Calculated properties

## layered LiCoO2 (R-3m)
PBE+D3 results
NAC-corrected ω_max at Γ: 629 1/cm

## rhombohedral Sn4As3 (R-3m)
r2SCAN+D4 results
remark: the same as without the splitting, since it is a metal in r²SCAN+D4
NAC-corrected ω_max at Γ: 173 1/cm

## ZnCr2O4 (Fd-3m)
DFT (LDA) results
NAC-corrected ω_max at Γ: 692 1/cm

## wulfenite (lead molybdate) (I4_1/a)
DFT-PBEsol results
NAC-corrected ω_max at Γ: 877 1/cm

## rocksalt europium telluride (Fm-3m)
BLYP results
remark: the same as without the splitting, since it is a metal in BLYP
NAC-corrected ω_max at Γ: 92.2 1/cm
measured: EuTe (phase not stated): zone-centre LO phonon = 145 cm⁻¹ (1.8 K, resonant Raman scattering)

## bismuthinite (Bi2S3) (Pnma)
DFT-HSE06 results
NAC-corrected ω_max at Γ: 315 1/cm

## schafarzikite (FeSb2O4)
RPBE results
NAC-corrected ω_max at Γ: 666 1/cm

## Ti2InC (P63/mmc)
r2SCAN+D3 results
remark: the same as without the splitting, since it is a metal in r²SCAN+D3
NAC-corrected ω_max at Γ: 644 1/cm

## halite (sodium chloride)
DFT-r2SCAN results
NAC-corrected ω_max at Γ: 262 1/cm
LO(Γ) frequency: 262 1/cm
measured: zone-centre LO phonon = 264 cm⁻¹ (rock-salt, single crystal, from assignment of second-order Raman spectra)

## monoclinic sodium trititanate (P2_1/m)
PBE0 results
NAC-corrected ω_max at Γ: 982 1/cm

## cubic zinc telluride
r2SCAN+D4 results
NAC-corrected ω_max at Γ: 207 1/cm
LO(Γ) frequency: 207 1/cm
measured: zone-centre LO phonon = 208 cm⁻¹ (zincblende)

## rocksalt barium selenide (Fm-3m)
DFT-r2SCAN results
NAC-corrected ω_max at Γ: 172 1/cm
LO(Γ) frequency: 172 1/cm
measured: zone-centre LO phonon = 156 cm⁻¹

## magnetite (Fe3O4) (Fd-3m)
revPBE results
remark: the same as without the splitting, since it is a metal in revPBE
NAC-corrected ω_max at Γ: 586 1/cm

## ZnWO4 (P2/c)
DFT (LDA) results
NAC-corrected ω_max at Γ: 897 1/cm

## orthorhombic sodium nitrite (Imm2)
DFT-r2SCAN results
NAC-corrected ω_max at Γ: 1382 1/cm

## hcp magnesium (P6_3/mmc)
DFT-HSE06 results
remark: the same as without the splitting, since it has no polar mode
NAC-corrected ω_max at Γ: 260 1/cm

## delafossite CuInO2 (R-3m)
PBE+D3 results
NAC-corrected ω_max at Γ: 686 1/cm

## vanadium aluminum carbide MAX phase
DFT-r2SCAN results
remark: the same as without the splitting, since it is a metal in r²SCAN
NAC-corrected ω_max at Γ: 700 1/cm

## cubic lead fluoride
r2SCAN+D3 results
NAC-corrected ω_max at Γ: 331 1/cm
LO(Γ) frequency: 331 1/cm
measured: zone-centre LO phonon = 340 cm⁻¹ (fluorite, 100 K)

## YbPO4 (I41/amd)
revPBE+D3 results
remark: the same as without the splitting, since it is a metal in revPBE+D3
NAC-corrected ω_max at Γ: 1019 1/cm

## T′-neodymium cuprate
DFT-HSE06 results
NAC-corrected ω_max at Γ: 614 1/cm

## hexagonal beryllium (P6_3/mmc)
revPBE+D3 results
remark: the same as without the splitting, since it has no polar mode
NAC-corrected ω_max at Γ: 807 1/cm

## hexagonal Ta4AlC3 (P6_3/mmc)
r2SCAN, harmonic results
remark: the same as without the splitting, since it is a metal in r²SCAN
NAC-corrected ω_max at Γ: 680 1/cm

## LiYF4 (I41/a)
DFT (LDA) results
NAC-corrected ω_max at Γ: 605 1/cm

## calomel (mercurous chloride)
BLYP results
NAC-corrected ω_max at Γ: 279 1/cm

## ZnCo2O4 (Fd-3m)
PBE+U results
NAC-corrected ω_max at Γ: 683 1/cm

## ErPO4 (I41/amd)
HSE06+D3 results
NAC-corrected ω_max at Γ: 1225 1/cm

## tetragonal Na3SbS4 (P-421c)
DFT-PBE results
NAC-corrected ω_max at Γ: 381 1/cm

## Y-123 (yttrium barium copper oxide)
DFT-r2SCAN results
remark: the same as without the splitting, since it is a metal in r²SCAN
NAC-corrected ω_max at Γ: 576 1/cm

## orthorhombic lithium nickel phosphate (Pnma)
DFT (LDA) results
NAC-corrected ω_max at Γ: 1135 1/cm

## delafossite LaCuO2 (R-3m)
B3LYP results
NAC-corrected ω_max at Γ: 681 1/cm

## hexagonal barium manganite (P6_3mc)
PBE+D3 results
NAC-corrected ω_max at Γ: 663 1/cm